{"formula": "(101) face of α-cristobalite (SiO2) bearing 4.9 single silanols (≡Si–OH) per square nanometre", "case": "reaction O-AlMeCl* + H2 → O-AlHCl* + CH4 (co-reactant's ligand exchange; following O-H* + AlMe2Cl → O-AlMeCl* + CH4; the grafted Al is bonded to one O and one OH of the surface), 1.63 nm² cell", "xc": "r2SCAN+rVV10", "highest occupied level of the slab relative to the vacuum level after the reaction and removal of any gaseous product [eV]": -7.81, "energy of the slab's lowest unoccupied state relative to the vacuum level after reaction and removal of any gas-phase product [eV]": -1.87, "post-step minus pre-step surface dipole moment per cell (outward positive, any released gas excluded) [e Å]": -0.08}